First-principles data

Calculations on the elementary step SiCl4* + * → SiCl3* + Cl* on Mo(111) with rev-vdW-DF2 (remark: this method missed its lab check; it probably has a faster way to split; no saddle, as the path falls straight to the products; a reactant or product has no intact minimum; further bonds break past the saddle) yield an energy of the proposed path's top relative to the gas-phase reactant of -2.82 eV.
With PBEsol on HSE06 geometries, we obtain for O_C–As_Si in 4H-silicon carbide (4H polytype, charge +2, spin 1/2, on the hexagonal site of C and the quasi-cubic site of Si, about Cs symmetry, nucleus: C with 3 Si at 1.89 to 1.90 Å and 1 As at 1.90 Å, 1.9 Å from the atom with the most spin) an isotropic ¹³C hyperfine coupling a of 7.04 MHz, an axial ¹³C hyperfine coupling b (A∥ = a + 2b) of 8.41 MHz and a net spin on the atom (in its Voronoi cell) of 0.080 electrons.
With RPBE + harmonic transition-state theory on rescaled rev-vdW-DF2 geometries and vibrations, we obtain for outward O diffusion at CoSi2(111) (Si-terminated) (oxygen at 2.0 atoms/nm², resurfacing from the most favorable site at most 2.58 Å deep to the most favorable surface site) (remark: not checked against measurements; the thin clean slab is slightly more stable with its upper planes slid) a log10 of the rate constant in s⁻¹ (200 °C) of 6.1, a log10 of the rate constant in s⁻¹ (300 °C) of 7.3 and a log10 of the rate constant in s⁻¹ (400 °C) of 8.2.
Calculations on layered hexagonal phase of Ga0.75Sc0.25N with a boron cation fraction of 2.08%, constrained to stay flat (stress-free, Ga35Sc12BN48 SQS supercell, one configuration) with r2SCAN+rVV10 yield an effective coordination number of Ga of 3.8, a mean bond length of Ga of 1.970 Å, an effective coordination number of Sc of 4.6, a mean bond length of Sc of 2.120 Å, an effective coordination number of B of 3.0 and a mean bond length of B of 1.533 Å.
With TASK on r2SCAN+rVV10 geometries, we obtain for 2H-MoSe2:Ta (P63/mmc, [Ta] = 6.7×10²⁰ cm⁻³, 4.17% of Mo sites) (neutral dopants periodically arranged in the layered bulk, cell fixed to the undoped r2SCAN+rVV10 one, spin-orbit interaction omitted) (remark: not checked against measurements) a number of free holes per dopant of 1.
Calculations on the reaction of HF with GaCl2(H2O)–SbH2 (model compound for GaSb) that cleaves the Ga–Sb linkage in aqueous solution (plus 3 explicit H2O, etchant conc. 1 M, route beginning with attachment of the incoming group to the metal) with ωB97M-V/C-PCM//B3LYP-D4 (remark: this method missed its lab check; includes the metal's uptake of water; the metal may hold too few waters) yield a Gibbs energy of the reactant complex relative to the separated reactants (25 °C) of 6.2 kJ/mol, a Gibbs energy of the first transition state relative to the separated reactants (Ga-F forms and H transfer, 25 °C) of 39.9 kJ/mol, a Gibbs energy of the first intermediate relative to the separated reactants (with the bond whole and a new group other than water on the metal, 25 °C) of 13.6 kJ/mol, a Gibbs energy of the second transition state relative to the separated reactants (H transfer, 25 °C) of 90.9 kJ/mol, a Gibbs energy of the second intermediate relative to the separated reactants (with the bond whole and a new group other than water on the metal, 25 °C) of 79.2 kJ/mol and a Gibbs energy of the third transition state relative to the separated reactants (Ga-Sb breaks, 25 °C) of 62.1 kJ/mol.
With GGA-PBEsol, we obtain for Ir_1 on W(110) (remark: the same calculation in r2SCAN+rVV10 missed its lab check on barriers) a hopping diffusion barrier in the easiest direction of 0.911 eV.
Calculations on the reaction CH2NCCH* → CH2NCC* + H* on Ni/Si-terminated NiSi(111) with harmonic transition-state theory on r2SCAN+rVV10//rev-vdW-DF2 (remark: the same calculation in rev-vdW-DF2 missed its lab check on barriers; the surface itself rearranges; the barrier may be too low, as DFT didn't follow the whole path) yield a log10 of the forward rate constant in s⁻¹ (200 °C) of -3.3, a log10 of the forward rate constant in s⁻¹ (300 °C) of -0.4, a log10 of the forward rate constant in s⁻¹ (400 °C) of 1.7, a log10 of the backward rate constant in s⁻¹ (300 °C, per site at unit coverages) of 1.6 and a log10 of the reaction probability per collision from the gas (300 °C) of 0.0.
With r2SCAN on HSE06 geometries, we obtain for Al_Si in sinoite (disilicon dinitride oxide) (charge 0, spin 1/2, about C1 symmetry, nucleus: Al with 1 O at 1.69 Å and 3 N at 1.80 to 1.93 Å, part of the defect, 1.93 Å from the atom with the most spin) (remark: the isotropic part lacks core polarization) an isotropic ²⁷Al hyperfine coupling a of -19.7 MHz and an axial ²⁷Al hyperfine coupling b (A∥ = a + 2b) of 0.40 MHz.
With r2SCAN-D4//PBE0-D3(BJ), we obtain for the gas-phase reaction NbO(NMe2)3 → Nb(O)H(NMe2)2 + MeN=CH2 (remark: not checked against measurements) a reaction enthalpy at 298 K of 190.7 kJ/mol.
With r2SCAN-D4//ωB97X-D3(BJ), we obtain for the gas-phase ion-pair formation e⁻ + AuMe2(PMe3) → AuMe2⁻ + PMe3⁺ + e⁻ (remark: not checked against measurements) a thermochemical threshold energy at 0 K of 6.25 eV.
With r2SCAN on r2SCAN+rVV10 geometries, we obtain for a Cl atom (bonded to Ta, and to 2 Ru of the surface; one of 2 alike) of intact adsorbed TaCl5 on bare Ru(0001) (coverage 0.99 per nm²) a Bader charge of Cl (ground state) of -0.53 e, a Bader charge of Cl (with the core hole, counting its charge) of -0.05 e and an adsorbate's gain of Bader electrons with the core hole (which overstates the charge transfer) of 0.66.
Calculations on In2O3 (Ia-3) with W on 6.25% of the In sites (1.9×10²¹ cm⁻³) (periodic array of neutral dopants, site beside 6 O, at the undoped r2SCAN lattice, site symmetry 2, no spin-orbit coupling) with TASK on r2SCAN geometries (remark: the same calculation in HSE06 missed its lab check; another form is close in energy, and other methods may prefer it; the mass is rough, as the band is strongly mixed) yield an optical effective mass of the electrons of 0.547 m_e and a unscreened plasma energy of 2.19 eV.
With r2SCAN on HSE06 geometries, we obtain for Y_i in silicon-I (charge 0, spin 3/2, about Td symmetry, nucleus: Si with 4 Si at 2.33 to 2.50 Å and 1 Y at 2.84 Å, 2.84 Å from the atom with the most spin, mean of 6 alike) (remark: the ground state is unsure; probably depends on the cell's size; the isotropic part lacks core polarization) an isotropic ²⁹Si hyperfine coupling a of -1.44 MHz and an axial ²⁹Si hyperfine coupling b (A∥ = a + 2b) of -2.83 MHz.
Calculations on SiFI2(ads) → SiFI(ads) + I(ads) on Si-terminated NiSi2(111) with rev-vdW-DF2 (remark: this method missed its lab check) yield an activation barrier from the adsorbed reactant of 0.61 eV.
With r2SCAN on r2SCAN+rVV10 geometries, we obtain for a free-standing Hf0.5Zr0.5O2 slab (parent phase: polar orthorhombic Pca21, orientation: (001), cation layers: 6) (slab with 1 NH3 taken up per side in a 26 Å² cell, c as the polar axis, Hf planes alternating with Zr planes, positive/negative faces defined as cut) (remark: not checked against measurements; the film left that phase as it relaxed, and what it became depends on the search) an excess energy per surface area (mean of both faces, relative to the crystal and free NH3 at 0 K) of 0.933 J/m² and an energy relative to the bulk monoclinic (P21/c) phase and free NH3 at 0 K of 312.0 meV per cation.